Calculated properties

crystal, space group, case, method, remark, result
CoGe2 (cobalt germanide), I4/mmm, -, HSE, -, cell volume per atom 14 Å³ per atom
InGa4Al2N7, R3m, -, GFN1-xTB (tight binding), -, cell volume per atom 13 Å³ per atom
Ti-W-Al compound TiW2Al6, C222, under an applied pressure of 6 GPa, HSE, -, calculated electronic band gap 0.0 eV
Sn-Pd-In compound SnPd4In, Cmmm, -, GGA-PBEsol, without LO-TO splitting, highest phonon wavenumber at q = 0 (without LO–TO splitting) 197 cm⁻¹